Simulation summary

aqueous cleavage of the Si-O bond of Si(CH3)-O at a corner of the cage Si4O6, whose other corners bear H (a cluster model of a low-k organosilicate) by HF with H3O⁺, 3 additional explicit water molecules, 1 M preassociated etchant, associative pathway; ωB97M-V/SMD//B3LYP-D4 (remark: this method missed its lab check); maximum Gibbs energy rise from the reactants or any minimum to a later transition state at 25 °C: 75.0 kJ/mol; log10 k (Eyring, per bond, k in s⁻¹, 25 °C, 1 M preassociated etchant): -0.3
the aqueous cleavage of the Si-O bond of Si(OSi(OH)3)F2-OSi(OH)3 (a cluster model of SiO2) by OH⁻, 3 further explicit waters, etchant at 1 mol/L, associative path; LC-ωPBE-D3(BJ)/SMD//B3LYP-D4 (remark: this method missed its lab check); maximum Gibbs energy rise from the reactants or any minimum to a later transition state at 25 °C: 53.4 kJ/mol; log10 of the Eyring rate constant per bond (s⁻¹) at 25 °C and 1 M etchant: 3.4
wet-etch step in which aqueous OH⁻ breaks the Si-N bond of the SiCN cluster model Si(CH3)(OH)2-NHSiH3, 3 extra explicit H2O, [etchant] = 1 M, associative pathway; r2SCAN-D4/SMD//B3LYP-D4 (remark: this method missed its lab check; ωB97M-V's Si-N barriers are far below those from measured etch rates); maximum Gibbs energy rise from the reactants or any minimum to a later transition state at 25 °C: 57.0 kJ/mol; log10 of the Eyring rate constant per bond (s⁻¹) at 25 °C and 1 M etchant: 2.8
aqueous cleavage of the Si-Si bond of Si(BH3⁻)(SiH3)(OH)-SiH3 (a cluster model of silicon with boron) by F⁻, adduct-free direct pathway, 1 M etchant, 3 added explicit waters; LC-ωPBE-D3(BJ)/SMD//B3LYP-D4 (remark: this method missed its lab check; continuum solvation is poor at so high a charge); maximum Gibbs energy rise from the reactants or any minimum to a later transition state at 25 °C: 104.4 kJ/mol; log10 of the Eyring rate constant per bond (s⁻¹) at 25 °C and 1 M etchant: -5.5
nucleophilic cleavage of the Ge–H bond in GeH(GeH3)2–H (a cluster model for Ge) by the F⁻ anion in aqueous media, adduct-free direct pathway, 1 M etchant, 2 added explicit waters; LC-ωPBE-D3(BJ)/SMD//B3LYP-D4 (remark: this method missed its lab check; ωB97M-V's barriers for Ge and SiGe are far above those from measured etch rates); maximum Gibbs energy rise from the reactants or any minimum to a later transition state at 25 °C: 172.0 kJ/mol; log10 of the Eyring rate constant per bond (s⁻¹) at 25 °C and 1 M etchant: -17.3
Si-Ge bond-breaking step in wet etching of SiGe (modeled by the SiH(GeH3)2-GeH3 cluster) by liquid water, associative reaction in pure water with 3 more waters included explicitly; PBE0-D3(BJ)/SMD//B3LYP-D4 (remark: this method missed its lab check; ωB97M-V's barriers for Ge and SiGe are far above those from measured etch rates); maximum Gibbs energy rise from the reactants or any minimum to a later transition state at 25 °C: 120.0 kJ/mol; per-bond log10 TST rate (rate in s⁻¹) in water alone at T = 25 °C: -8.2
Ge-Si bond oxidation in an aqueous medium with HO2⁻ as the oxidant (SiGe represented by a GeH2(SiH3)-SiH3 cluster), 1 further explicit water, etchant at 1 mol/L, multistep oxidation; DLPNO-CCSD(T)/CBS//B3LYP-D4 plus ωB97M-V/SMD solvation (remark: this method missed its lab check; with so few waters the separated reactants lie too high, so the etchant seems too reactive; ωB97M-V's barriers for Ge and SiGe are far above those from measured etch rates); maximum Gibbs energy rise from the reactants or any minimum to a later transition state at 25 °C: 32.0 kJ/mol; log10 of the Eyring rate constant per bond (s⁻¹) at 25 °C and 1 M etchant: 7.2
GaCl2(H2O)-PH2 + H2O2 reaction in water (Ga–P bond oxidation, cluster model of GaP), 3 addl. explicit H2O, 1 M etchant, alt. path (not lowest found), stepwise oxidation; r2SCAN-D4/SMD//B3LYP-D4 (remark: this method missed its lab check; the metal has fewer neighbors than in many solids, so may react far more easily than its film; the metal may hold too few waters; ωB97M-V's barriers on metals are below measured ones); maximum Gibbs energy rise from the reactants or any minimum to a later transition state at 25 °C: 45.9 kJ/mol
wet-etch step in which aqueous H2F3⁻ breaks the Si-O bond of the SiO2 cluster model Si(OH)3-OSiH3, plus 3 explicit H2O, etchant conc. 1 M, proceeding associatively on a path other than the lowest found; ωB97M-V/C-PCM//B3LYP-D4 (remark: this method missed its lab check); maximum Gibbs energy rise from the reactants or any minimum to a later transition state at 25 °C: 59.5 kJ/mol
the aqueous cleavage of the Si-N bond of SiH3-NHSiH3 (a cluster model of hydrogen-rich nitride or polysilazane) by HF with H3O⁺, 3 further explicit waters, etchant at 1 mol/L, its parts already together, an alternative to the lowest path found, associative path; r2SCAN-D4/SMD//B3LYP-D4 (remark: this method missed its lab check; rough, as a constrained structure stands in for a saddle; ωB97M-V's Si-N barriers are far below those from measured etch rates); maximum Gibbs energy rise from the reactants or any minimum to a later transition state at 25 °C: 38.5 kJ/mol
the aqueous cleavage of the Si-Si bond of Si(OSiH3)(SiH3)2-SiH3 (a cluster model of silicon under its native oxide) by HF, 3 further explicit waters, etchant at 1 mol/L, associative path; LC-ωPBE-D3(BJ)/SMD//B3LYP-D4 (remark: this method missed its lab check); maximum Gibbs energy rise from the reactants or any minimum to a later transition state at 25 °C: 111.2 kJ/mol; log10 of the Eyring rate constant per bond (s⁻¹) at 25 °C and 1 M etchant: -6.7
Ta–O bond-breaking step in the wet etching of Ta2O5 (modeled by the TaO(OH)2-OTaO(OH)2 cluster) by CH3COOH(aq), 3 additional explicit water molecules, 1 M etchant, pathway in which the metal first binds the incoming group; LC-ωPBE-D3(BJ)/SMD//B3LYP-D4 (remark: this method missed its lab check; the metal has fewer neighbors than in many solids, so may react far more easily than its film; the metal may hold too few waters; ωB97M-V's barriers on metals are below measured ones; forms with a further bridge, which can be much lower, were left out); maximum Gibbs energy rise from the reactants or any minimum to a later transition state at 25 °C: 79.2 kJ/mol; log10 of the Eyring rate constant per bond (s⁻¹) at 25 °C and 1 M etchant: -1.1
HF2⁻-mediated Si–N bond breaking in the Si(NH2)3-NHSiH3 cluster model of silicon nitride in water, 3 extra explicit H2O, [etchant] = 1 M, associative pathway; ωB97M-V/C-PCM//B3LYP-D4 (remark: this method missed its lab check; probably overstates the barrier, as another protonated group would leave first; ωB97M-V's Si-N barriers are far below those from measured etch rates); maximum Gibbs energy rise from the reactants or any minimum to a later transition state at 25 °C: 67.2 kJ/mol; log10 of the Eyring rate constant per bond (s⁻¹) at 25 °C and 1 M etchant: 1.0
Ge(OH)3-OSiH3 + H3O⁺ acid hydrolysis reaction (aqueous, Ge-O cleavage, SiGe oxide cluster model), 3 extra explicit H2O, [etchant] = 1 M, associative pathway; DLPNO-CCSD(T)/CBS//B3LYP-D4 plus ωB97M-V/SMD solvation (remark: this method missed its lab check; probably too high, as the hydronium must stay beside the bond); maximum Gibbs energy rise from the reactants or any minimum to a later transition state at 25 °C: 68.8 kJ/mol; log10 of the Eyring rate constant per bond (s⁻¹) at 25 °C and 1 M etchant: 0.7
Si-Si bond cleavage in Si(SiH3)2(OH)-SiH3 (a cluster model of silicon) by HF in aqueous solution, 1 further explicit water, etchant at 1 mol/L, associative path; LC-ωPBE-D3(BJ)/SMD//B3LYP-D4 (remark: this method missed its lab check; a lower path may exist); maximum Gibbs energy rise from the reactants or any minimum to a later transition state at 25 °C: 162.9 kJ/mol; log10 of the Eyring rate constant per bond (s⁻¹) at 25 °C and 1 M etchant: -15.8
splitting of the silicon model compound Si(OH)3-SiH3 at the Si-Si bond by the F⁻ anion in water, 1 further explicit water, etchant at 1 mol/L, associative path; DLPNO-CCSD(T)/CBS//B3LYP-D4 plus ωB97M-V/SMD solvation (remark: this method missed its lab check; with so few waters the separated reactants lie too high, so the etchant seems too reactive); maximum Gibbs energy rise from the reactants or any minimum to a later transition state at 25 °C: 19.7 kJ/mol; log10 of the Eyring rate constant per bond (s⁻¹) at 25 °C and 1 M etchant: 9.3